Within r2SCAN+rVV10, TlMn₂CrO₆ in Cm, monoclinic is found to have a V/N of 13.9 Å³ per atom.

Within DFT-r2SCAN, Gd₃Co₇B₂ in R3̄m, rhombohedral is found to have a V/N of 13.2 Å³ per atom.

Within DFT-r2SCAN, La₄Cu₄O₉ in R3m, rhombohedral is found to have a V/N of 17.1 Å³ per atom.

Within DFT-r2SCAN, Mn₂NiPt in P4/mmm, tetragonal is found to have a V/N of 13.3 Å³ per atom.